DFT results

the Σ5 (110)/(7-10)[001] asymmetric tilt grain boundary in bcc Ta | r²SCAN (remark: may depend on the cell's size) | shortest Ta-Ta distance 2.64 Å